First-principles data

Crystal & Space group & Method & Result \\
\hline
NiYScSiO6 & R3, no. 146 & TASK & net magnetization 0.20 μ_B/atom \\
CaMgLaAg & F-43m, no. 216 & WC & electronic density of states near the Fermi level (within about 0.2 eV) 0.836 states/eV per atom; mean Fermi speed 3.418 10⁵ m/s \\